Computed values

α-zinc pyrovanadate; DFT (r2SCAN); avg. NN distance at the Zn site (5 neighbors): 2.019 angstrom